First-principles data

compound; space group; system; theory; result
RbVOBr2Cl2; C2, No. 5; -; SOGGA; "v_t (polycrystal) 1.073 km/s; Θ_D (elastic) 118.3 K"
Cs2RbNi3H9; R-3m, No. 166; -; PBEsol; E_form -0.13 eV per atom
NbRuGe; P-6m2, No. 187; -; PBEsol; bulk modulus K 228 GPa
CaNiRuSi2; I-4m2; -; r2SCAN-L; average DOS within approximately ±0.2 eV of the Fermi level 0.371 states/eV per atom
KCd2InSe2S2; Fmm2, No. 42; -; LDA+SOC; theoretical bandgap 0.68 eV
PdRhIn2; P4/mmm, No. 123; -; PET-OMat-S (machine-learned potential); "elastic modulus C44 57.53 GPa; polycrystalline Poisson's ratio ν (Hill average) 0.370; polycrystalline longitudinal elastic wave velocity v_l 4.080 km/s; v_t (polycrystal) 1.853 km/s; Θ_D (elastic) 239.5 K"
ordered Ge0.625Si0.375; R3m, No. 160; uniaxial strain ε = -1.2% along [11-20]; HSE06; "theoretical minimum direct band gap 1.344 eV; strain energy 1.547 meV atom⁻¹; σ (uniaxial, tension positive) -1.910 GPa"
ZrWMo; I4mm, No. 107; -; PBEsol; "directionally averaged resistivity–mean free path product 8.443 10⁻¹⁶ Ω m²; in-plane ρλ product 6.835 10⁻¹⁶ Ω m²; bulk resistivity × MFP, c direction 15.95 10⁻¹⁶ Ω m²; polycrystalline Poisson's ratio ν (Hill average) 0.304; polycrystalline longitudinal elastic wave velocity v_l 5.190 km/s; v_t (polycrystal) 2.756 km/s"